Simulation summary

Crystal; Case; Functional; Remark; Nuclear quadrupole coupling constant C_Q of ⁶⁷Zn [MHz]
gallium zinc oxide (amorphous, 1 Ga per 1 Zn); "Zn atom (bonded to 4 O; 3.44 Å from the defect) at interstitial H (charge -1; as H on metal; nearest metals Zn at 1.7 Å, Zn at 1.7 Å, Ga at 2.6 Å, Ga at 3.0 Å and Zn at 3.4 Å)"; HSE06 on r²SCAN geometries; "such values missed their lab check; a learned potential made the glass; the structure isn't a minimum in HSE06; usually not the lowest form at this charge"; 21.3
amorphous multicomponent oxide with In, Ga and Zn cations in a mole ratio of 1:3:6; "Zn atom (bonded to 4 O; 2.65 Å from the defect) at interstitial H (charge +1; as a hydroxyl; nearest metals Zn at 2.3 Å, Zn at 2.4 Å, Ga at 2.5 Å, Zn at 2.6 Å and Ga at 2.7 Å)"; LAK on r²SCAN geometries; "such values missed their lab check; a learned potential made the glass"; 28.7
amorphous Ga-Zn oxide (Ga:Zn = 1:2); "Zn atom (bonded to 4 O; 3.78 Å from the defect) at an O vacancy (charge +2; the missing O was bonded to 2 Ga and 1 Zn; nearest metals Zn at 2.8 Å, Ga at 2.9 Å, Ga at 3.0 Å, Zn at 3.0 Å and Ga at 3.3 Å)"; LAK on r²SCAN geometries; "such values missed their lab check; a learned potential made the glass; includes a lasting rearrangement of the glass"; 27.1
indium zinc oxide (amorphous, 1 In per 3 Zn); "Zn atom (bonded to 4 O; 2.83 Å from the defect) at an O vacancy (charge 0; the missing O was bonded to 2 In and 1 Zn; nearest metals In at 2.0 Å, In at 2.1 Å, Zn at 2.6 Å, Zn at 2.8 Å and Zn at 3.4 Å)"; LAK on r²SCAN geometries; "such values missed their lab check; a learned potential made the glass; it may ionize in a larger cell"; 45.5
amorphous In-Zn oxide (In:Zn = 1:2); "Zn atom (bonded to 4 O; 3.44 Å from the defect) at interstitial H (charge -1; as H on metal; nearest metals Zn at 1.6 Å, Zn at 1.8 Å, Zn at 2.5 Å, In at 2.9 Å and Zn at 3.3 Å)"; HSE06 on r²SCAN geometries; "such values missed their lab check; a learned potential made the glass; usually not the lowest form at this charge"; 20.5